With RPBE//rev-vdW-DF2, we obtain for cyclo-CCHCHCHCH adsorbed on Rh(100) (remark: the same calculation in rev-vdW-DF2 missed its lab check) a formation energy w.r.t. CH4(g) + H2(g) of 6.34 eV.

Calculations on an O atom (neighbours In at 2.16 Å (which has 5 O), In at 2.19 Å (6 O), In at 2.25 Å (6 O), In at 2.26 Å (6 O)) in amorphous InGaZnO_x (In/Ga/Zn molar ratio 5/1/6) (quenched sample no. 6, free of defects, convolved with a 1 eV broadening function, energies calibrated on the observed peak of ZnO) with r2SCAN with half a core hole (remark: not checked against measurements; a learned potential made the glass) yield a X-ray absorption cross-section σ at O K-edge peak 1 of 2 of 1.11 Mb and an O K-edge XAS peak cross-section (peak 2 of 2) of 1.36 Mb.

Calculations on the band of the O-H stretch of weakly hydrogen-bonded OH bonded to Si (the lower in wavenumber of 2 such; one mode per cell) at the reacting site after the step O-SiMe3* + MoO2Cl2 → O-MoO2Cl* + SiMe3Cl (earlier: SiMe3(NMe2) binds at O-H and loses NMe2 as HNMe2) on α-cristobalite SiO2(101) with a single-silanol density of 4.9 nm⁻² (lateral cell size 1.6 nm²) with r2SCAN+rVV10 (remark: such values missed their lab check in r2SCAN+rVV10; the product may have lower forms; rough for a hydrogen-bonded group) yield an anharmonic frequency (Morse estimate) of 3550 cm^-1.

Calculations on the reaction SiHCl2* → SiHCl* + Cl* (decomposition of an adsorbed fragment; the group's Cl moves to a surface Si atom that is three or more bonds from its site, and its Si atom bonds to a surface Si atom that is two bonds from its site) at the two atoms of one dimer (Si-SiHCl2 and Si-H) on otherwise clean Si0.5Ge0.5(001)-(2×1) coherently strained to Si (−2.0% strain) (2.36 nm² slab cell) with r2SCAN+rVV10 (remark: one random arrangement of the alloy) yield a zero-point energy correction to the activation energy of -0.02 eV.

Calculations on Ca on Hf's site next to W on Hf's site in monoclinic HfO2 in P21/c (charge +1, spin 1/2, about C1 symmetry, nucleus: Hf with 7 O at 2.04 to 2.23 Å, 2.22 Å from the atom with the most spin) with DFT-HSE06 (remark: this charge is never the stable one; the isotropic part lacks core polarization) yield a hafnium-177 hyperfine interaction tensor eigenvalue closest to zero of -13.9 MHz, an intermediate-magnitude principal value of the ¹⁷⁷Hf hyperfine tensor of -14.7 MHz and a hafnium-177 hyperfine interaction tensor eigenvalue farthest from zero of -16.3 MHz.

With B2GP-PLYP-D3(BJ)//ωB97X-D3(BJ), we obtain for the gas-phase dissociative electron attachment e⁻ + LaH(iPr)2 → La(iPr)2 + H⁻ (remark: not checked against measurements) a thermodynamic threshold energy at 0 K of 2.37 eV.

With LAK on r2SCAN geometries, we obtain for a Ga atom (bonded to 4 O and 1 H; to 4 O without the defect; 2.09 Å from the defect) at interstitial H (charge -1; as H on metal; nearest metals In at 1.8 Å, Ga at 2.1 Å, In at 2.7 Å, In at 2.9 Å and In at 3.3 Å) in In-Ga-O in the amorphous phase (In:Ga at. ratio 3:1) (remark: such values missed their lab check; a learned potential made the glass; usually not the lowest form at this charge) a ⁷¹Ga C_Q of 16.4 MHz.

With HSE06 band edges on the r2SCAN+rVV10 line-up, we obtain for a shorted capacitor of polar (Pca21) ZrO2 (001) between W(110) electrodes (8 cation planes thick, bcc W strained to fit the film, abrupt single-domain model, polarization counted from cubic fluorite, with 1/2 O removed and 1/2 N added for each outermost cation at its top interface, polarized away from the top interface) (remark: this method missed its lab check) a Φ_n (P pointing away from the interface) of 1.87 eV, an electron barrier Φ_e at the interface with positive bound polarization charge of 2.31 eV, a p-type SBH (polarization away from the interface) of 3.68 eV and a hole Schottky barrier height with polarization pointing toward the interface of 3.23 eV.

With r2SCAN molecular dynamics, we obtain for the As recoil in ordered In0.5Ga0.5As (CuAu-ordered ZB, first shell 2 Ga and 2 In, 144 atoms per supercell, 0 K, recoil direction roughly 3° from [-1-1-1], 2° off the closest bond, b = 0.1 Å from the In atom 2.6 Å downstream) (remark: not checked against measurements; from the kinematics of one head-on collision with a free atom) a minimum incident H ion energy to transfer the threshold displacement energy (any surviving defect) of 218 eV, a minimum incident He ion energy to transfer the threshold displacement energy (any surviving defect) of 59.2 eV, a minimum incident B ion energy to transfer the threshold displacement energy (any surviving defect) of 25.9 eV, a minimum incident F ion energy to transfer the threshold displacement energy (any surviving defect) of 17.7 eV, a minimum incident Ar ion energy to transfer the threshold displacement energy (any surviving defect) of 12.6 eV and a minimum incident As ion energy to transfer the threshold displacement energy (any surviving defect) of 11.4 eV.

Calculations on bond scission SiCl4* → SiCl3* + Cl* on Ni/Si-terminated NiSi(111) bearing 1.9 coadsorbed dimethylaminopropoxide (dmap) per nm² (1.54 nm² cell, dmap: 1-dimethylamino-2-propoxide) with RPBE//rev-vdW-DF2 (remark: the layer has a lower arrangement that the search missed; DFT didn't follow the whole path; the reactant is unbound in this method, so this means little) yield a reaction barrier measured from the adsorbed reactant of 1.40 eV.

With r2SCAN+rVV10, we obtain for a single Sb adatom on bare CoSi2(111), ending in a Si-Co-Si trilayer a nearest-neighbor Co distance at the saddle point of the minimum-barrier hop of 2.57 Å, an adatom height at the transition state of the easiest hop, relative to the clean surface's outermost atom of 1.76 Å, a Bader charge at the saddle point for the most favorable hop of 0.19 e and an abs(μ_spin) on the adatom (Hirshfeld, easiest-hop saddle) of 0.00 μB.

Calculations on the gas-phase reaction IrH(CO)4 + HI → IrI(CO)4 + H2 with ωB97X-D3(BJ) yield a Δ_rS(298 K, 1 bar) of -29.5 J/(mol K) and a zero-point energy correction to the reaction enthalpy of -7.6 kJ/mol.

Calculations on Pt on Si's site next to interstitial F in diamond cubic Si in Fd-3m (in its lowest form at each charge) with DFT-HSE06 yield an E_f(strained) − E_f(unstrained) for q = +1 at E_F = E_VBM, hydrostatic ΔV/V_0 = -1.5% of 65 meV, an E_f(strained) − E_f(unstrained) for q = +1 at E_F = E_VBM, hydrostatic ΔV/V_0 = +1.5% of -66 meV, a change in defect formation energy at -2% biaxial strain in the (001) plane, most favorable orientation, charge state +1, Fermi level at the VBM of 154 meV, a change in defect formation energy at +2% biaxial strain in the (001) plane, most favorable orientation, charge state +1, Fermi level at the VBM of 17 meV, a formation enthalpy change of the defect in charge state +1 with uniaxial loading along [110] to -1% strain, preferred orientation, Fermi energy at the valence-band edge of 37 meV and a formation enthalpy change of the defect in charge state +1 with uniaxial loading along [110] to +1% strain, preferred orientation, Fermi energy at the valence-band edge of -50 meV.

Calculations on a Ga atom (bonded to 4 O; 3.96 Å from the defect) at an O vacancy (charge 0; the missing O was bonded to 2 Ga and 1 Zn; nearest metals Ga at 1.4 Å, Ga at 1.6 Å, Zn at 2.3 Å, Ga at 2.8 Å and Ga at 3.2 Å) in Ga-Zn-O in the amorphous phase (Ga:Zn at. ratio 5:1) with HSE06 on r2SCAN geometries (remark: such values missed their lab check; a learned potential made the glass) yield a ⁷¹Ga C_Q of -24.6 MHz.

With r2SCAN+rVV10, we obtain for brookite TiO2 with 2 Mg for Ti and 2 O vacancies in 8 formula units (lowest-energy arrangement identified, zero stress, space group P-1) (remark: not checked against measurements; the brookite cell is partly reconstructed; the brookite cell's phonons weren't tested) a mean Ti–X distance (X = bonded atom) of 1.913 Å, a Ti effective coordination number of 5.1, a mean Mg–X distance (X = bonded atom) of 2.011 Å and a Mg effective coordination number of 4.6.

Calculations on O migration along the fcc Al Σ11 (113)[1-10] symmetric tilt GB with DFT-PBEsol (remark: the same calculation in r2SCAN missed its lab check) yield an energy change on segregation from the lowest-energy site in bulk Al (negative if energetically favourable) of -0.08 eV.

With LDA on r2SCAN+rVV10 geometries, we obtain for a free-standing (0001) film of 4 cation layers cut from hexagonal (P-3m1) La2O3 (indexed on a 3.9 × 3.9 × 6.1 Å cell, 2×2 cell, with 3 NH3 taken up on each face per 53 Å² cell) (remark: not checked against measurements) a surface energy (mean of both faces, relative to the crystal and free NH3 at 0 K) of 0.2 J m-2, a ΔE vs. bulk hexagonal (P-3m1) plus isolated NH3 at 0 K of 97.1 meV per cation and an energy of adsorption on the initially bare film, per NH3 (negative when energetically favoured) of -0.815 eV.

With PBEsol on r2SCAN geometries, we obtain for interstitial O (1.3 Å outside the electrode's outer plane; nearest its centre are O at 0.0 Å, W at 2.0 Å and W at 2.1 Å) in a stack of amorphous HfO2 layer between (110)-oriented tungsten electrodes with an additional 6.2 oxygen atoms per square nanometre (remark: atoms' shifts narrowly missed their lab check; one small model of the interface; the stack has a lower, rebuilt form; includes a wider rearrangement of the stack) an initial-state contribution to the defect-induced W 4f binding-energy shift of an atom 2.0 Å from the defect's center of 0.27 eV, an initial-state contribution to the defect-induced W 4f binding-energy shift ΔE_B of an individual atom 2.1 Å from the defect center (algebraically lower of 2 distinct shifts at that distance) of 0.28 eV, a defect-induced W 4f XPS binding energy shift in the initial-state approximation for the one atom of the higher-valued of 2 types located 2.1 Å from the center of the defect of 0.46 eV, an initial-state contribution to the defect-induced O 1s binding-energy shift of an atom 2.6 Å from the defect's center of 0.46 eV, an initial-state contribution to the defect-induced O 1s binding-energy shift of an atom 2.7 Å from the defect's center of 0.01 eV and an initial-state contribution to the defect-induced O 1s binding-energy shift of an atom 2.8 Å from the defect's center of 0.04 eV.

With r2SCAN-D4//ωB97X-D3(BJ), we obtain for the gas-phase protolysis MoH2(EtCp)2 + N2H4 → MoH(NH2NH)(EtCp)2 + H2 (remark: the same calculation in ωB97M-V missed its lab check on activation energies) an enthalpy barrier at 298 K with respect to the free reactants on the singlet potential energy surface of 222.7 kJ/mol.

With DFT-r2SCAN, we obtain for a boron interstitial defect in cubic diamond (C) (net magnetization 1 μB (q = 0), 0 μB (q = -1)) (remark: the same atoms are lower as another defect; may be a broken-symmetry spin state; it has rearranged away from the named sites; such values missed their lab check) an emission FWHM at 0 K for electron capture in charge state 0 of 0.31 eV and a photoluminescence linewidth at 0 K for recombination of a valence-band hole with the defect in charge state -1 of 0.29 eV.

Calculations on an O atom (bonded to 4 In; 3.93 Å from the defect) at an O vacancy holding one H (charge +1; as H on metal; the missing O was bonded to 3 In and 1 Zn; nearest metals Zn at 2.0 Å, In at 2.1 Å, In at 2.2 Å, In at 2.8 Å and In at 3.5 Å) in In-Zn-O in the amorphous phase (In:Zn at. ratio 2:1) with HSE06 on r2SCAN geometries (remark: such values missed their lab check; a learned potential made the glass) yield a C_Q(¹⁷O) of 0.57 MHz.

With r2SCAN-D4//ωB97X-D3(BJ), we obtain for the gas-phase ion-pair formation e⁻ + NiF(iPr-amd) → Ni(iPr-amd)⁺ + F⁻ + e⁻ (iPr-amd: N,N'-diisopropylacetamidinato) (remark: not checked against measurements) a thermodynamic threshold energy at 0 K of 7.95 eV.

With r2SCAN+rVV10, we obtain for one HF molecule in amorphous phase of GeSe2 (most stable site in a single supercell, center 3.02 Å from the nearest unperturbed host atom, shortest guest–host distance d(H–Se) = 2.25 Å, static) (remark: a learned potential made the glass) a highest harmonic eigenfrequency of the guest with the glass immobilised of 3480 cm^-1, a 2nd highest harmonic normal-mode frequency of the gas species with the glass network fixed of 560 cm^-1, a guest harm. vib. freq. (3rd highest, glass fixed) of 510 cm^-1, a 4th highest guest harmonic frequency in the frozen-host approximation of 160 cm^-1, a 5th highest guest harmonic frequency in the frozen-host approximation of 60 cm^-1 and a 6th highest guest harmonic frequency in the frozen-host approximation of 50 cm^-1.

Calculations on the 14 non-hydroxyl O atoms (those within 4 Å of the defect) at interstitial H (charge -1; as a hydroxyl; nearest metals Ga at 2.3 Å, Ga at 2.7 Å, Ga at 2.7 Å, Ga at 2.7 Å and In at 2.8 Å) in In-Ga-O in the amorphous phase (In:Ga at. ratio 1:5) with DFT-r2SCAN (remark: not checked against measurements; a learned potential made the glass; metals trap two of the electrons, and in HSE06 such forms are almost never as stable as charge +1; includes a lasting rearrangement of the glass; without the cell's charged background, about 0.2 eV higher per unit of positive charge) yield a site-averaged initial-state O 1s CLBE shift relative to the same sites without the defect of -0.02 eV.